Calculated properties

We ran r2SCAN-D4/SMD//B3LYP-D4 on Si-N bond scission by aqueous H3PO4 in Si(OH)3-NHSi(NH2)3 (a model cluster for Si3N4) (3 additional explicit water molecules, 1 M etchant, associative mechanism) (remark: this method missed its lab check) and found that its ΔG_RC relative to isolated reactants (T = 25 °C) is -30.3 kJ mol⁻¹, its free energy of the Si–O bond-forming transition state TS1 relative to the isolated reactants at 25 °C is 28.7 kJ mol⁻¹, its Gibbs energy of the addition intermediate at 25 °C measured from the isolated reactants is -13.8 kJ mol⁻¹ and its ΔG_PC relative to isolated reactants (T = 25 °C) is -64.9 kJ mol⁻¹. When gadolinium-doped Hf0.75Zr0.25O2, monoclinic P21/c polymorph, 12.5% cation-site substitution, 3.12% of O sites vacant as compensation (fully relaxed Hf21Zr7Gd4O62 supercell, one special quasi-random structure) is calculated with HSE06 on r2SCAN+rVV10 geometries (remark: not checked against measurements; 4f levels left out), the calculated energy band gap (counting any defect levels) is 5.18 eV. When SiCl(ads) on Mo3Si(110) with Si termination and a precoverage of 14.8 Si/nm² (A = 1.35 nm²) is calculated with rev-vdW-DF2 (remark: this method missed its lab check on clean surfaces; the layer has a lower arrangement that the search missed; the clean surface was searched harder than the layer), the change in adsorption energy relative to the clean surface (positive = weaker binding) is 0.58 eV. We ran B3LYP-D4/C-PCM with no outer waters on aqueous [Pb(C3H4N2)2(H2O)4]²⁺ (distorted pentagonal pyramidal, singlet, ligand bound by 2 ring N, protonated at ring N ×2; ligand, in any protonation state: pyrazole) and found that its shortest bond length from Pb to the ligand's ring N is 2.467 Å, its longest bond length from Pb to the ligand's ring N is 2.566 Å, its shortest Pb–O(water) distance is 2.669 Å and its length of the longest lead–water bond is 2.850 Å. When an N atom (bonded to 2 H and C, and to Ru of the surface) of intact adsorbed MeNH2 on H/Ru(0001) (1 ML, fcc hollow) (adsorbate coverage of 0.99 per nm²) is calculated with PBEsol ΔSCF on r2SCAN+rVV10 geometries (remark: not checked against measurements), the core-level N 1s binding-energy shift (relative to N bonded to 2 H and C in gaseous MeNH2, after adding the adsorbate-free surface's work function) is -0.46 eV. When Hf0.25Zr0.75O2:Ca (Pca2₁, 6.25% cation-site substitution, 3.12% of O sites vacant for charge balance) (mechanically free, single Zr23Hf7Ca2O62 SQS, monodomain, long axis as 1, polarization as 3, sign of P taken from the fluorite reference) is calculated with r2SCAN (remark: not checked against measurements), the piezoelectric strain coefficient d33 is -1.2 pm/V, the piezoelectric strain coefficient d31 is -1.8 pm/V, the piezoelectric strain coefficient d32 is -3.5 pm/V, the piezoelectric strain coefficient d15 is -3.1 pm/V, the piezoelectric strain coefficient d24 is 7.5 pm/V and the d33,f of a substrate-clamped film along the c axis is -2.87 pm/V. We ran RPBE//r2SCAN+rVV10 on the etch step *Ru + *F → RuF(g) (the Ru is an adatom, and takes F from the terrace) on RuAl(110) with 1.0 F per nm² on its terrace (1.00 nm² cell) (remark: not checked against measurements; its electronic state is in doubt; r2SCAN+rVV10's magnetism here may be an artefact) and found that its E_a is 0.09 eV and its backward barrier from the adsorbed product state is 0.63 eV. We ran RPBE + Boltzmann transport on Au3Hf (Pmmn) (axes labelled so that a is shorter than b) (remark: the same calculation in r2SCAN missed its lab check) and found that its electron mean free path λ along a at 295 K, from the ρλ product and the phonon-limited resistivity is 6.86 nm, its phonon-limited electron mean free path at 295 K along the b axis, calculated as ρλ divided by the phonon-limited resistivity is 6.15 nm, its phonon-limited electron mean free path at 295 K along the c axis, calculated as ρλ divided by the phonon-limited resistivity is 6.07 nm, its current-weighted electron MFP along a at 295 K is 7.24 nm, its b-axis electron mean free path at 295 K (current-weighted average) is 6.85 nm and its current-weighted electron MFP along c at 295 K is 6.46 nm. We ran CCSD(T)//ωB97X-D3(BJ) on the gas-phase dissociative electron attachment e⁻ + SnH2(NMe2)2 → SnH2(NMe2) + NMe2⁻ (remark: not checked against measurements) and found that its 0 K thermochemical threshold energy is 2.07 eV. When the band of the bend of OH bonded to two Al and Hf (mixed with the bend of OH bonded to two Al; the higher in wavenumber of 2 such; one mode per cell) at the reacting site before the step O-H* + (O)2HfCl2* → (O)3HfCl* + HCl (earlier: HfCl4 binds at O-H and loses Cl as HCl, then the grafted group loses Cl as HCl to another O-H) on hydroxylated (0001) surface of α-Al2O3 at a bridging OH coverage of 15.3 nm⁻² (simulation cell of 1.4 nm²) is calculated with r2SCAN+rVV10, the participation of the named motion in the band is 67 %. When the band of the antisymmetric C-H stretch of CH3 bonded to O (4 modes per cell) at the reacting site after the step O-Hf(OMe)3* + H2O → O-Hf(OH)(OMe)2* + MeOH (earlier: Hf(OMe)4 monomer binds at O-H and loses OMe as MeOH) on α-cristobalite SiO2(101) slab bearing 4.9 single silanols (≡Si-OH) per square nanometer of surface (simulation cell of 1.6 nm²) is calculated with rev-vdW-DF2 (remark: such values missed their lab check in r2SCAN+rVV10; the product may have lower forms), the ω_harm (intensity-weighted mean) is 2975 cm⁻¹. When the reaction Y* + 3 F* + 2 HCOOH(g) → Y vacancy + YF(HCOO)2(g) + 2 HF(g) at a top Y atom (originally bonded to 8 F) on (010)-oriented YF3 surface (cell area 1.66 nm²) is calculated with RPBE//r2SCAN+rVV10 (remark: r2SCAN+rVV10 missed its lab check on which materials etch), the ΔE_overall per atom removed is 3.26 eV. We ran r2SCAN-D4/SMD//B3LYP-D4 on HF2⁻-mediated In–As bond scission in the InAs model cluster In(OH)2(H2O)-AsH2 in water (with 3 extra explicit water molecules and 1 M etchant, route where the new group first attaches to the metal) (remark: this method missed its lab check; includes the metal's uptake of water; the metal may hold too few waters) and found that its Gibbs energy change at 25 °C from the separated reactants to the first intermediate (bond uncleaved, metal bearing a new group other than water) is -39.9 kJ mol⁻¹ and its relative Gibbs energy of the third transition state (In-F bond formation, 25 °C, separated reactants = 0) is 36.7 kJ mol⁻¹. We ran B2GP-PLYP-D3(BJ)//ωB97X-D3(BJ) on the gas-phase dissociative ionization e⁻ + YEt2(OH) → YEt2⁺ + OH + 2 e⁻ (remark: not checked against measurements) and found that its 0 K thermochemical threshold energy is 10.68 eV. We ran HSE06 on an O–Si defect pair (O_i–Si_C) in 4H-SiC (P63mc) (at the k site of the C sublattice, magnetization 0 μB (charge state +2) and 1 μB (charge state +1), metastable geometry in charge state +2) (remark: one charge is never the lowest (negative U); such energies were too low in their lab check) and found that its vertical emission energy for radiative electron capture at charge state +2 is 0.60 eV, its vertical photoionization energy for electron emission from charge state +1 is 2.98 eV, its vertical emission energy for radiative hole capture at charge state +1 is 0.16 eV and its E_opt (vertical), hole photoionization to the valence band from charge +2 is 2.54 eV. When La- and Cl-doped o-Hf0.5Zr0.5O2 (Pca2₁), La on 6.25% of cation sites and Cl on 3.12% of anion sites (zero stress, single Hf15Zr15La2O62Cl2 SQS, homogeneous polarization switching via Pbcm, O ions crossing the cation planes) is calculated with r2SCAN (remark: not checked against measurements), the transition-state energy for polarization switching, relative to the initial polar state is 112.9 meV per formula unit, the energy of the switched state referenced to the as-built state, dopants staying on the same sites is 11.1 meV per formula unit and the ½ΔP on switching, c-axis component is 60.6 μC/cm².